First-principles data

LaCo3Zn2 (space group P6/mmm) was studied in r2SCAN, where its average QTAIM atomic volume of La equals 20.4 Å3, its average QTAIM atomic volume of Co equals 15.3 Å3 and its average QTAIM atomic volume of Zn equals 14.0 Å3.

Within r²SCAN+rVV10, Ba6Bi2AsP (space group P21/c) is found to have a C44 of 14.1 GPa, a C55 of 10.2 GPa, a C66 of 15.2 GPa, a C15 of -0.1 GPa, a C25 of -0.4 GPa and a C35 of 0.4 GPa.

Within r²SCAN+rVV10 shifted to the HSE06 gap, CsRbGeOSeS (space group C2/m) is found to have a direct absorption onset at α = 1 μm⁻¹ of 3.86 eV, a theoretical excess of the optical onset over the energy gap of 0.18 eV, a direct absorption onset at α = 10 μm⁻¹ of 4.82 eV, a direct absorption coefficient at 589 nm of 0.00 per μm and an ideal solar cell efficiency for a 0.5 μm thick absorber with direct absorption only of 0.2 %.

V2CrZn (space group P4/mmm) was studied in r2SCAN (remark: metallic, and in good metals electrons carry most of the heat), where its K/G equals 1.99, its speed of longitudinal sound waves equals 6.33 km/s, its transverse sound velocity equals 3.48 km/s, its Debye-averaged speed of sound equals 3.88 km/s, its θD equals 492 K and its minimum lattice contribution to the thermal conductivity equals 1.3 W m⁻¹ K⁻¹.

Within r²SCAN+rVV10 shifted to the HSE06 gap, K2CaI2Cl2 (space group I4/mmm) is found to have an ordinary refractive index at 589 nm of 1.76 and an index of refraction for c-polarized light (589 nm) of 1.80.

Within r2SCAN, Ti2WGa (space group P4/mmm) is found to have a mean imaginary dielectric constant ε₂ due to interband transitions at wavelengths of 800 to 2500 nm of 24.

Within r²SCAN+rVV10, Cs2Rb3NaCl6 (space group C2/m) is found to have an atomic volume of 35 Å³ per atom.

FeNi6Zn5 (space group Cmmm) was studied in r2SCAN, where its total magnetic moment per atom equals 0.0 μ_B/atom.

La3CuO (space group Pnma) was studied in r2SCAN, where its principal EFG component Vzz at the Cu site equals 3.38 ×10²¹ V/m², its Cu-site field-gradient asymmetry parameter equals 0.76, its unsigned quadrupole coupling constant (QCC) of Cu equals 18.0 MHz, its highest NQR transition frequency for Cu equals 9.81 MHz, its principal EFG component Vzz at the O site equals 0.99 ×10²¹ V/m² and its O-site field-gradient asymmetry parameter equals 0.27.

Within r2SCAN, Sc6CoRu5 (space group Immm) is found to have a compression modulus of 137 GPa.

Within r²SCAN+rVV10, RbZr2Se6 (space group Immm) is found to have an unsigned quadrupole coupling constant (QCC) of Zr of 2.98 MHz and a highest NQR transition frequency for Zr of 0.859 MHz.

Within r²SCAN+U, Ac3NiGa2O9 (space group P-3m1) is found to have a Ga–O nearest-neighbor distance of 1.96 Å, a Ni–O nearest-neighbor distance of 1.97 Å and an Ac–O nearest-neighbor distance of 2.75 Å.